Calculated properties

* ordered Mg0.25Zn0.75O (space group P3m1), neutral oxygen vacancy (VO) (site 7 of 8), 48 atoms per supercell: GGA-PBEsol average outward relaxation of the first-neighbor shell around the defect -0.223 angstrom, maximum atomic displacement in the host lattice 0.319 angstrom